Crystal; Symmetry; Method; Average unscreened plasma frequency [eV]
La6B2N7; C2/m; r2SCAN+rVV10, from the Fermi surface; 1.47
Ta₂S; P4/nmm; r2SCAN+rVV10, from the Fermi surface; 3.46
Y₂PBr₂; P-3m1; r2SCAN, from the Fermi surface; 3.40
LuSi; Cmcm; r2SCAN, from the Fermi surface; 4.27
CsPd3HgS2; R-3m; r2SCAN, from the Fermi surface; 3.65
Ac₂La₄B₂N₇; C2/m; PBEsol, from the Fermi surface; 1.43
Ni₄Re; I4/m; PBE, from the Fermi surface; 2.89
La3RuN; Pnma; r2SCAN, from the Fermi surface; 2.30
A15 PtNb₃; Pm-3n; r2SCAN, from the Fermi surface; 2.67
ZrAl3C3; P63/mmc; r2SCAN+rVV10, from the Fermi surface; 4.25
FeCu3; P4/mmm; r2SCAN, from the Fermi surface; 4.10
Sn₅Nb₃Cs₂I; R-3m; r2SCAN, from the Fermi surface; 3.19
RuScGe; P-62m; r2SCAN, from the Fermi surface; 2.86
Zn₂Li₅Si₂; P-3m1; r2SCAN+rVV10, from the Fermi surface; 3.99
Nb2V3Ga; Amm2; r2SCAN, from the Fermi surface; 2.26
Ni₄Nb₅P₄; I4/m; r2SCAN+rVV10, from the Fermi surface; 2.42